Computed values

| formula | symmetry | case | theory | E$_{vac}$ − E$_{F}$ [eV] |
|---|---|---|---|---|
| D023-ZrGa$_{3}$ | - | (112) face | LDA | 4.41 |
| CoBe2 | Fd-3m | (311) surface | r²SCAN | 4.75 |
| CaCo$_{2}$Ge$_{2}$ | I4/mmm | (116) face | r²SCAN | 3.91 |
| Y$_{5}$SbSe$_{4}$ | Immm | (105) face | r²SCAN | 2.92 |
| Pd3C | R-3c | (10-10) surface | r²SCAN | 4.66 |
| Sc$_{2}$Ni$_{3}$Be | R$\bar{3}$m | (20$\bar{2}$5) face, ISPIN = 1 | r²SCAN | 3.61 |
| ZrSnSe$_{4}$ | P2/m | (001) face | r²SCAN | 6.16 |
| Sc$_{3}$ZrN$_{3}$ | C2/m | (101) face | r²SCAN | 2.87 |
| SrLa$_{3}$Te$_{4}$ | R$\bar{3}$m | (01$\bar{1}$5) face | r²SCAN+rVV10 | 2.36 |
| Zr$_{3}$Si$_{2}$ | P4/mbm | (100) face | r²SCAN | 3.63 |
| Sr$_{3}$Pt$_{4}$Cd$_{7}$ | Immm | (011) face | r²SCAN | 3.44 |
| Ti$_{2}$NbBi | P4$_{2}$/mmc | (210) face | LDA | 4.16 |
| B2 TiTc | - | (110) face | r²SCAN | 4.55 |
| DyIr2Si2 | I4/mmm | (103) surface | r²SCAN | 4.36 |
| Mg$_{5}$In$_{3}$ | Fmmm | (001) face | r²SCAN+rVV10 | 3.73 |
| MgPd$_{2}$Sn$_{2}$ | P$\bar{3}$m1 | (0001) face | r²SCAN | 4.70 |
| Tb2MgNi2 | P4/mbm | (211) surface, no spin | r²SCAN+rVV10 | 3.37 |
| Li$_{4}$BaPd$_{2}$ | P4$_{2}$/mnm | (110) face | r²SCAN | 2.77 |
| Sc$_{2}$Fe$_{3}$Si | P6$_{3}$/mmc | (11$\bar{2}$0) face | r²SCAN | 3.81 |
| Sc$_{2}$RuIr | Fm$\bar{3}$m | (111) face | r²SCAN | 3.66 |
| Ba$_{4}$O$_{3}$ | Pm$\bar{3}$m | (100) face | r²SCAN+rVV10 | 2.19 |
| hexagonal Ir3 Ni2 Tb1(30-31) slab | #191 | spin polarisation off | r²SCAN | 4.46 |
| TiW$_{3}$ | Immm | (013) face | r²SCAN | 3.99 |
| ZrMnSi2 | Immm | (100) surface | r²SCAN | 4.10 |
| Li$_{3}$YMg$_{4}$ | P4/mmm | (110) face | r²SCAN | 3.49 |
| Ru$_{3}$Sn$_{7}$ | Im$\bar{3}$m | (111) face | r²SCAN | 4.32 |
| Rh$_{2}$FeAl | Fm$\bar{3}$m | (211) face | r²SCAN | 4.32 |
| L12 NbRu$_{3}$ | Pm$\bar{3}$m | (221) face | r²SCAN | 4.35 |
| MnPd$_{2}$ | Pnma | (010) face | r²SCAN | 4.48 |
| V$_{2}$SnC MAX phase | P6$_{3}$/mmc | (0001) face | r²SCAN | 4.74 |
| BiMn$_{2}$O$_{6}$ | P$\bar{3}$1m | (10$\bar{1}$2) face | r²SCAN | 6.28 |
| Sc$_{6}$SbSe$_{4}$ | Cmcm | (130) face | r²SCAN | 3.17 |